Simulation summary

1. MgZnTi₂O₆ (R3): DFT-r2SCAN highest vibration at Γ, without the longitudinal shift 790 cm⁻¹, strongest Raman line between 120 and 400 cm⁻¹ 293 cm⁻¹, scattering efficiency of the strongest Raman line between 120 and 400 cm⁻¹ 536.6 10⁻⁹ per cm and steradian, scattering efficiency of all the Raman lines between 120 and 400 cm⁻¹, longitudinal ones aside 2234.4 10⁻⁹ per cm and steradian, share of the strongest Raman line between 120 and 400 cm⁻¹ in the spectrum's area 14 %
2. ScGeS₃ (P3̄1m): r²SCAN+rVV10 highest vibration at Γ, without the longitudinal shift 390 cm⁻¹, frequency of the strongest Raman line 310 cm⁻¹, scattering efficiency of the strongest Raman line above 50 cm⁻¹ 4100.4 10⁻⁹ per cm and steradian, scattering efficiency of all the Raman lines above 50 cm⁻¹, longitudinal ones aside 9252.3 10⁻⁹ per cm and steradian, share of the strongest Raman line in the area of all above 50 cm⁻¹, longitudinal ones aside 44 %
3. Cs₂LiBiO₄ (I4̄): DFT-r2SCAN highest vibration at Γ, without the longitudinal shift 633 cm⁻¹, frequency of the strongest Raman line 633 cm⁻¹, scattering efficiency of the strongest Raman line above 50 cm⁻¹ 933.9 10⁻⁹ per cm and steradian, scattering efficiency of all the Raman lines above 50 cm⁻¹, longitudinal ones aside 1637.4 10⁻⁹ per cm and steradian, share of the strongest Raman line in the area of all above 50 cm⁻¹, longitudinal ones aside 57 %
4. LiBiOF2 (P4/nmm): DFT-r2SCAN highest vibration at Γ, without the longitudinal shift 591 cm⁻¹, strongest Raman line between 120 and 400 cm⁻¹ 167 cm⁻¹, scattering efficiency of the strongest Raman line between 120 and 400 cm⁻¹ 231.8 10⁻⁹ per cm and steradian, scattering efficiency of all the Raman lines between 120 and 400 cm⁻¹, longitudinal ones aside 242.7 10⁻⁹ per cm and steradian, share of the strongest Raman line between 120 and 400 cm⁻¹ in the spectrum's area 87 %
5. NaSbO2 (P21): DFT-r2SCAN highest vibration at Γ, without the longitudinal shift 676 cm⁻¹, frequency of the strongest Raman line 676 cm⁻¹, scattering efficiency of the strongest Raman line above 50 cm⁻¹ 601.8 10⁻⁹ per cm and steradian, scattering efficiency of all the Raman lines above 50 cm⁻¹, longitudinal ones aside 1995.9 10⁻⁹ per cm and steradian, share of the strongest Raman line in the area of all above 50 cm⁻¹, longitudinal ones aside 30 %
6. NaBaAlH6 (F-43m): DFT-r2SCAN highest vibration at Γ, without the longitudinal shift 1546 cm⁻¹, frequency of the strongest infrared line 802 cm⁻¹, share of the strongest infrared line in the strength of all 62 %, strength of the strongest infrared line 9066 km/mol per formula unit, strength per volume of all the infrared lines 127.72 km/mol per Å³
7. Li₂TaNbO₆ (R3): r²SCAN+rVV10 highest vibration at Γ, without the longitudinal shift 905 cm⁻¹, strongest Raman line between 120 and 400 cm⁻¹ 234 cm⁻¹, scattering efficiency of the strongest Raman line between 120 and 400 cm⁻¹ 645.5 10⁻⁹ per cm and steradian, scattering efficiency of all the Raman lines between 120 and 400 cm⁻¹, longitudinal ones aside 2284.6 10⁻⁹ per cm and steradian, share of the strongest Raman line between 120 and 400 cm⁻¹ in the spectrum's area 17 %
8. Ca4NCl5 (C2/m): DFT-r2SCAN highest vibration at Γ, without the longitudinal shift 407 cm⁻¹, strongest Raman line between 120 and 400 cm⁻¹ 170 cm⁻¹, scattering efficiency of the strongest Raman line between 120 and 400 cm⁻¹ 76.9 10⁻⁹ per cm and steradian, scattering efficiency of all the Raman lines between 120 and 400 cm⁻¹, longitudinal ones aside 239.6 10⁻⁹ per cm and steradian, share of the strongest Raman line between 120 and 400 cm⁻¹ in the spectrum's area 31 %
9. ThTiO₄ (I4₁/a): r²SCAN+rVV10 highest vibration at Γ, without the longitudinal shift 758 cm⁻¹, strongest Raman line between 120 and 400 cm⁻¹ 319 cm⁻¹, scattering efficiency of the strongest Raman line between 120 and 400 cm⁻¹ 265.8 10⁻⁹ per cm and steradian, scattering efficiency of all the Raman lines between 120 and 400 cm⁻¹, longitudinal ones aside 834.8 10⁻⁹ per cm and steradian, share of the strongest Raman line between 120 and 400 cm⁻¹ in the spectrum's area 21 %
10. Li₆BaCu₃ (P6/mmm): DFT-r2SCAN highest vibration at Γ, without the longitudinal shift 374 cm⁻¹, lowest optical vibration 35 cm⁻¹, frequency of Ba in step with its own copies 42 cm⁻¹
11. Hf₆Be₂₂B (Fm3̄m): DFT-r2SCAN highest vibration at Γ, without the longitudinal shift 658 cm⁻¹, lowest optical vibration 28 cm⁻¹, root-mean-square frequency of the vibrations 439 cm⁻¹
12. B6Bi (Pm-3m): DFT-r2SCAN highest vibration at Γ, without the longitudinal shift 1219 cm⁻¹, lowest optical vibration 66 cm⁻¹, root-mean-square frequency of the vibrations 636 cm⁻¹